Formula, Symmetry, Functional, Theoretical E_g^dir [eV], Theoretical SOC-corrected band gap [eV]
calcium hydride fluoride, F4̄3m, HSE, 6.61, 6.18